Computed values

orthorhombic Au4I8InK2Tl (P222, no. 16) by WC (remark: doubtful: the cell and its end members may not have kept one structure) -> ΔH_mix relative to KTlAu2I4 (I222) and KInAu2I4 (I222) 0.107 meV atom⁻¹